Li2ZnSi in P6_3/mmc, (0001) facet, t_film = 16.3 Å by DFT (PBEsol) => density of states within about 0.2 eV of the Fermi level 0.097 states/eV per atom
Fe6ZrGe4 in R-3m, (0001) surface, 6.6 Å film by SOGGA (remark: not the ground state; doubtful) => density of states within about 0.2 eV of the Fermi level 0.988 states/eV per atom, spin polarisation near the Fermi level -10.39 %
HfCo6Zn5 in Cmmm, (010) facet, t_film = 18.2 Å by DFT (PBEsol) => density of states within about 0.2 eV of the Fermi level 1.144 states/eV per atom
La2AuCu in Pmn2_1 by DFT (r2SCAN) => density of states within about 0.2 eV of the Fermi level 0.651 states/eV per atom
NdNi2Sb2 in P4/nmm, (100) surface, 4.4 Å film by PBEsol+SOC => density of states within about 0.2 eV of the Fermi level 1.304 states/eV per atom, largest spin moment on one atom 3.043 μB, largest orbital moment on one atom, in size 2.081 μB
TiWP2 in P-3m1 by DFT (PBEsol) => density of states within about 0.2 eV of the Fermi level 0.409 states/eV per atom, mean Fermi velocity 3.285 10⁵ m/s, shear modulus (Hill average) 133.2 GPa, Young's modulus (Hill average) 326.4 GPa, elastic constant C11 292.1 GPa, elastic constant C12 101.0 GPa
ZrNiGe in P4/nmm, (100) facet, t_film = 13.3 Å by rev-vdW-DF2 => density of states within about 0.2 eV of the Fermi level 0.761 states/eV per atom
Cr8Co in I4/mmm, (110) facet, t_film = 11.9 Å by DFT (r2SCAN) (remark: doubtful) => density of states within about 0.2 eV of the Fermi level 0.844 states/eV per atom, spin polarisation near the Fermi level 24.06 %, largest spin moment on one atom 2.638 μB
Co3Al2B2 in Cmmm, (100) facet, t_film = 7.3 Å by BEEF-vdW => density of states within about 0.2 eV of the Fermi level 0.696 states/eV per atom, spin polarisation near the Fermi level -18.59 %, largest spin moment on one atom 1.208 μB
ZrNiGa in P-62m, (10-10) facet, t_film = 5.9 Å by vdW-DF2 => density of states within about 0.2 eV of the Fermi level 1.140 states/eV per atom
MgAuZn2 in I-4m2, (100) facet, t_film = 10.1 Å by DFT (PBEsol) => density of states within about 0.2 eV of the Fermi level 0.338 states/eV per atom
Ti2PS2 in R-3m, two-dimensional crystal, N = 3 layers by optB88-vdW => density of states within about 0.2 eV of the Fermi level 0.493 states/eV per atom
BaGa in I4/mmm, (100) facet, t_film = 14.6 Å by v2-sregTM => density of states within about 0.2 eV of the Fermi level 1.021 states/eV per atom
YAuSi in P63mc, (11-20) surface, 6.4 Å film by hybrid DFT (HSE06) (remark: doubtful) => density of states within about 0.2 eV of the Fermi level 0.250 states/eV per atom
ScIrCoSn in F-43m by DFT (PBEsol) => density of states within about 0.2 eV of the Fermi level 0.325 states/eV per atom, mean Fermi velocity 4.867 10⁵ m/s, spin polarisation near the Fermi level 80.40 %, shear modulus (Hill average) 71.99 GPa, Young's modulus (Hill average) 189.9 GPa, elastic constant C11 237.0 GPa
NbWAl6 in C2/m, (010) surface, 7.7 Å film by AM05 => density of states within about 0.2 eV of the Fermi level 0.484 states/eV per atom
CeOsSi3 in I4mm, (100) facet, t_film = 8.3 Å by DFT (r2SCAN) => density of states within about 0.2 eV of the Fermi level 0.934 states/eV per atom
VMo2C2 in R-3m, (11-20) surface, 8.9 Å film by DFT (LDA) => density of states within about 0.2 eV of the Fermi level 0.688 states/eV per atom
TiNiSi in P-62m, (10-10) facet, t_film = 10.5 Å by hybrid DFT (HSE06) => density of states within about 0.2 eV of the Fermi level 0.365 states/eV per atom
PdNb2S2Se4 in C2/m, two-dimensional crystal, N = 2 layers by r2SCAN-L => density of states within about 0.2 eV of the Fermi level 0.163 states/eV per atom
V7W2Mo2 in C2/m, (100) surface, 10.8 Å film by hybrid DFT (HSE06) => density of states within about 0.2 eV of the Fermi level 0.727 states/eV per atom
Hf4NiGe4 in C2/m, (110) facet, t_film = 10.4 Å by DFT (r2SCAN) => density of states within about 0.2 eV of the Fermi level 0.584 states/eV per atom
SrLa3Zn2 in P4/mmm, (101) facet, t_film = 14.5 Å by DFT (PBEsol) => density of states within about 0.2 eV of the Fermi level 1.345 states/eV per atom
Ba2Au in I4/mcm, (100) facet, t_film = 7.8 Å by hybrid DFT (HSE06) => density of states within about 0.2 eV of the Fermi level 0.668 states/eV per atom